First-principles data

hexagonal holmium erbium tantalum boride (HoErTaB₆) (space group P6mm), (0001) slab by r²SCAN+rVV10 => surface formation energy 3.20 J/m²